First-principles data

At the r2SCAN+rVV10 level, the band of the torsion of OH bonded to Si (one mode per cell) at the reacting site before the step O-HfI3* + NH3 → O-HfI2(NH2)* + HI (earlier: HfI4 binds at O-H and loses I as HI) on α-cristobalite SiO2(101) with 4.9 single silanols per nm² (1.6 nm² cell) (remark: not checked against measurements) shows an out-of-plane IR intensity per cell of 0.1 km/mol. According to GGA-PBEsol, the band of the antisymmetric Al-F stretch of F bonded to two Al (one mode per cell) on amorphous Al2O3 with 7.2 F per nm² (1.1 nm² cell) (remark: not checked against measurements; one small patch, and a learned potential made the glass; less sure, as it couples to atoms that were held; rough, from few k-points) has an IR intensity per cell summed over both in-plane directions of 220 km/mol. At the GGA-PBEsol level, the band of the bend of OH bonded to Si (mixed with the Si-O stretch of OH bonded to Si; motion of the slab's own bonds; one mode per cell) at the reacting site before the step O-H* + SiMe3(NMe2) → O-SiMe3* + HNMe2 on Si0.5Ge0.5(100) with OH at each dimer's Si site and H at its Ge site, arranged on alternate sides of the dimer row (cell area 1.2 nm²) (remark: not checked against measurements; one random arrangement of the alloy; rough, from few k-points) shows an IR intensity per cell summed over both in-plane directions of 110 km/mol. At the r2SCAN+rVV10 level, the band of the skeletal bend at C bonded to two C and O (mixed with the skeletal bend at CH bonded to two C and Ru; rock of CH3 bonded to C; the highest in wavenumber of 4 such; one mode per cell) at the reacting site after the step Cu(acac)2 → Cu(acac)* + acac* on Ru(0001) with no preadsorbed species (cell area 1.0 nm²) (remark: not checked against measurements; the product may have lower forms) shows an out-of-plane IR intensity per cell of 16 km/mol. According to rev-vdW-DF2, the band of the C-H stretch of CH3 bonded to three Mo (the highest in wavenumber of 3 such; one mode per cell) at the reacting site after the step InMe3 → InMe2* + Me* on Mo(110) with no preadsorbed species (cell area 1.1 nm²) (remark: not checked against measurements; the product may have lower forms) has an out-of-plane IR intensity per cell of 0.3 km/mol. According to rev-vdW-DF2, the band of the skeletal bend at CH bonded to two C and Hf (the lower in wavenumber of 2 such; 2 modes per cell) at the reacting site after the step HfCp(NMe2)3 → Hf(C5H5)(NMe2)2* + NMe2* on clean Si(100)-p(2×2) with buckled dimers (cell area 1.2 nm²) (remark: not checked against measurements; the product may have lower forms) has an out-of-plane IR intensity per cell of 0.0 km/mol. At the GGA-PBEsol level, the band of the Ga-O stretch of OH bonded to two Ga (the higher in wavenumber of 2 such; one mode per cell) at the reacting site after the step O-GaMe2* + H2O → O-GaMe(OH)* + CH4 (earlier: GaMe3 binds at O-H and loses Me as CH4) on amorphous InGaZnO4 slab bearing 6.9 OH per square nanometer of surface (cell area 1.2 nm²) (remark: not checked against measurements; one small patch, and a learned potential made the glass; the product may have lower forms; rough, from few k-points) shows an IR intensity per cell summed over both in-plane directions of 78 km/mol. According to GGA-PBEsol, the band of the rock of CH3 bonded to O (4 modes per cell) at the reacting site after the step N-H* + SiPh(OMe)3 → N-SiPh(OMe)2* + MeOH on β-Si3N4(0001) surface terminated with 6.0 NH2 and 6.0 NH per nm² (cell area 1.5 nm²) (remark: not checked against measurements; the product may have lower forms; rough, from few k-points) has an IR intensity per cell summed over both in-plane directions of 160 km/mol. At the GGA-PBEsol level, the band of the Ge-H stretch of GeH bonded to three Ge (4 modes per cell) at the reacting site after the step S-H* + HfCl4 → S-HfCl3* + HCl on Ge(100)-(2×1) with 0.5 ML SH and 0.5 ML H (one of each on every dimer, SH all on one side of the row) (cell area 1.3 nm²) (remark: not checked against measurements; the product may have lower forms) shows an out-of-plane IR intensity per cell of 17 km/mol. According to rev-vdW-DF2, the band of the Hf-O stretch of OH bonded to Hf (one mode per cell) at the reacting site before the step O-H* + SiCl4 → O-SiCl3* + HCl on HfO2(-111) (monoclinic, hydroxylated, terminal OH 2.3/nm², bridging OH 2.3/nm²) (cell area 1.3 nm²) (remark: not checked against measurements; less sure, as it couples to atoms that were held) has an out-of-plane IR intensity per cell of 25 km/mol. According to r2SCAN+rVV10, the band of the bend of SH bonded to three Zn (the lower in wavenumber of 2 such; one mode per cell) at the reacting site before the step S-H* + HfCl4 → S-HfCl3* + HCl on (110) face of zinc-blende ZnS covered with one H2S per outermost zinc atom, with one in three molecules dissociated into SH and H (cell area 1.2 nm²) (remark: not checked against measurements) has an out-of-plane IR intensity per cell of 0.6 km/mol. At the rev-vdW-DF2 level, the band of the rock of CH3 bonded to Si (the 3rd highest in wavenumber of 3 such; one mode per cell) at the reacting site after the step Si-H* + SiMe3(NMe2) → Si-SiMe3* + HNMe2 on 4H-SiC(0001), with one H on each top Si atom (1.0 nm² cell) (remark: not checked against measurements; the product may have lower forms) shows an out-of-plane IR intensity per cell of 0.0 km/mol. At the r2SCAN+rVV10 level, the band of the antisymmetric C-H stretch of CH2 bonded to C and S (mixed with the antisymmetric C-H stretch of CH3 bonded to C; one mode per cell) at the reacting site after the step EtSH → SEt* + H* (EtSH dissociates at a bond to H) on W(110) with no preadsorbed species (cell area 1.1 nm²) (remark: not checked against measurements; the product may have lower forms) shows an out-of-plane IR intensity per cell of 0.3 km/mol. According to r2SCAN+rVV10, the band of the antisymmetric C-H stretch of CH3 bonded to N (2 modes per cell) at the reacting site after the step SiMe3(NMe2) → SiMe3* + NMe2* on uncovered InAs(110) (cell area 1.6 nm²) (remark: not checked against measurements; the product may have lower forms) has an out-of-plane IR intensity per cell of 7.2 km/mol. At the rev-vdW-DF2 level, the band of the symmetric Si-H stretch of SiH3 bonded to Si (2 modes per cell) at the reacting site after the step Si2H6(g) → SiH3* + SiH3* (at the two atoms of one dimer (bare Si and bare Si)) on otherwise H-terminated Si0.75Ge0.25(001)-(2×1) (cell area 2.4 nm²) (remark: not checked against measurements; the product may have lower forms) shows an out-of-plane IR intensity per cell of 35 km/mol.